Simulation summary

Q: What does r²SCAN give for the (001) surface of NiIr₂ [I4/mmm] (film thickness 21.6 Å)?
A: The γ_surf is 3.17 J/m2.

Task: estimate the GGA-PBEsol result for the (101̄1) surface of lutetia [R3̄c] (film thickness 9.2 Å).
Answer: electron affinity χ 2.32 eV
In the lab, Lu2O3 (Ia-3) shows an electron affinity of 2 eV.

Q: What does HSE give for a neutral In vacancy (site 2 of 3) in CoIn6 [P4/mmm] (28-atom cell, In-rich) (remark: doubtful: it includes the strain energy of another functional's geometry)?
A: The defect formation enthalpy ΔH_f is 0.16 eV.

Q: What does PET-OMat-S (machine-learned potential) give for a neutral In vacancy in InHg₂AgSe₄ [I4̄2m] (32-atom host supercell, chemical potentials taken from the elemental phases)?
A: The defect formation enthalpy ΔH_f is 3.41 eV.

Task: estimate the GGA-PBEsol result for Pd₄LaSr₃As₄ [C2/m].
Answer: volume per atom 22.7 A^3/atom

Task: estimate the r2SCAN+D3(BJ) result for Y substituting for Nb in 2H-NbS2 [P63/mmc] (1 in 8).
Answer: ΔE_sub -0.24 eV

Task: estimate the HSE result for a (110)-oriented film of MoWNbTa (ca. 9 Å thick, outermost molybdenum exchanged for copper).
Answer: calculated band-gap energy 0.00 eV

Task: estimate the DFT-LDA result for the (110) surface of Al₄Cu₃Mn [P4/mmm] (film thickness 10.3 Å) (remark: doubtful: it includes the strain energy of another functional's geometry).
Answer: γ_surf 1.06 J/m2